First-principles data

With r2SCAN, we obtain for the VCoGe (100) surface in Pnma (slab thickness = 8.9 Å) a surface energy σ of 2.09 J/m^2.
With PBEsol+DMFT, we obtain for the (11-20) surface of NaCrSe2 in R3m (9.3 Å film) a maximum PM-phase persistent d-shell moment of 3.280 Bohr magnetons and a largest instantaneous d-shell moment m_inst of 3.491 Bohr magnetons.
With LDA, we obtain for Ge3SSeTe in Cm an electron effective mass m* of 0.16 mₑ.
Calculations on a neutral vacant O site (Va_O) (site 1 of 3) in KNaGeO3 in Pna2_1 (48-atom supercell) with HSE06 yield a calculated maximum bandgap in the neighbourhood of the Fermi energy of 4.207 eV and a calculated highest occupied to lowest unoccupied eigenvalue gap of 4.207 eV.
Calculations on the Bi3Te2Se2 (001) surface in C2/m (slab thickness = 14.8 Å) with r2SCAN yield a mean density of states in a window of roughly ±0.2 eV centred on EF of 0.366 states/eV per atom.
With AM05, we obtain for Na6CrFeSi2C2O14 in Pm (remark: not the ground state) a net magnetization of 0.31 μB/atom.
Calculations on the Hf3Co2Au3 (10-10) surface in P-62m (slab thickness = 6.0 Å) with r2SCAN yield a mean nearest-neighbour distance of 2.576 Å, a z_max − z_min of the slab's atomic positions of 4.566 Å and a shortest interatomic contact of 2.497 Å.
Calculations on a Pt substitutional on Au (Pt_Au) in Zr2AuAg in I4/mmm (1 out of 8) with LDA (remark: doubtful: it includes the strain energy of another functional's geometry) yield a substitution energy E_sub of -0.67 eV.
Calculations on a neutral Ge-on-Te antisite (site 8 of 8) in Ge2Bi3SbTe8 in P1 (28-atom cell, from the pure elements) with rVV10 yield an energy of formation of 1.80 eV.
Calculations on a thin (100)-oriented layer of Hf5C4N (approximately 11 Å thick, {310} in cubic notation, with silicon replacing the outermost carbon) with HSE06 yield a mean density of states in a window of roughly ±0.2 eV centred on EF of 0.133 states/eV per atom.
With HSE06, we obtain for the BaRh2Ge2 (101) surface in I4/mmm (slab thickness = 11.8 Å) a workfunction of 4.00 eV.
With r2SCAN, we obtain for the MgCdSe2 (11-20) surface in R-3m (slab thickness = 3.9 Å) a mean nearest-neighbour distance of 2.533 Å, a z_max − z_min of the slab's atomic positions of 2.390 Å and a shortest interatomic contact of 2.516 Å.
Calculations on the Zr3In2Al (110) surface in P4/mmm (slab thickness = 4.4 Å) with LDA yield a calculated energy band gap of 0.00 eV.
With TASK, we obtain for LiYPo2 in R-3m a directional harmonic mean hole mass ⟨1/mh*⟩⁻¹ of 0.346 mₑ.
With PBEsol, we obtain for Al substituting for In in AgInSTe in I212121 (1 in 8) a calculated maximum bandgap in the neighbourhood of the Fermi energy of 0.258 eV and a calculated highest occupied to lowest unoccupied eigenvalue gap of 0.258 eV.
With r2SCAN, we obtain for an As substitutional on Ge (As_Ge) in Cu2GeS3 in Imm2 (1 out of 5) an a of 3.823 Å, a length of lattice vector b of 11.05 Å, a c lattice constant of 5.246 Å, a ⟨d⟩ from the doped site to its 4 NNs of 2.437 Å and a lattice volume change on a per-atom basis of 0.909 %.
Calculations on InGaAl2N3P in Cm with r2SCAN yield a ρ_calc of 4.637 g/cc, a mean nearest-neighbour distance of 2.012 Å, a mean nearest-neighbour (NN) distance of gallium for a coordination number of 4 of 2.092 Å and a mean nearest-neighbour (NN) distance of indium for a coordination number of 4 of 2.236 Å.
Calculations on the V3W2Mo3 (100) surface in Immm (slab thickness = 7.7 Å) with HSE06 yield a workfunction of 3.90 eV.
Calculations on KLi2Au3P2 in R-3m with SevenNet-0+D3(BJ) (machine-learned potential) yield an average volume per atom of 20.2 Å3/atom.
With MS0, we obtain for a neutral vacant H site (Va_H) in Cs3H2Br in P-3m1 (24-atom cell, chemical potentials of the pure elements) (remark: doubtful: it includes the strain energy of another functional's geometry) an energy of formation of 0.91 eV.
With r2SCAN, we obtain for neutral Cu on the Y site (Cu_Y) in YCuSi in P-6m2 (36-atom cell, chemical potentials of the pure elements) an energy of formation of 4.24 eV.
With PBEsol+DMFT, we obtain for Cr4BiSe8 in R-3m a maximum PM-phase persistent d-shell moment of 3.176 Bohr magnetons and a largest instantaneous d-shell moment m_inst of 3.414 Bohr magnetons.
Calculations on a Sr substitutional on La (Sr_La) (next to 8 Ge and 4 Pt) in La2PtGe3 in Pmm2 (1 out of 8) with PBEsol yield a mean density of states in a window of roughly ±0.4 eV centred on EF of 0.462 states/eV per atom.
With HSE06, we obtain for the V4Mo5 (110) surface in C2/m (slab thickness = 11.2 Å) a calculated energy band gap of 0.00 eV.